Computed values

With r2SCAN, we obtain for Sc3MoN5 in R-3m a volumetric mass density of 4.30 g/cm3, an energy above the convex hull of competing phases of 194 meV per atom and an E_coh per atom of 6.04 eV atom⁻¹.
Calculations on W2Fe21B6 in Fm-3m with r2SCAN yield a volumetric mass density of 8.81 g/cm3, an energy above the convex hull of competing phases of 53 meV per atom, an E_coh per atom of 5.32 eV atom⁻¹ and an electronic density of states at the Fermi level N(EF) of 0.43 per eV per atom.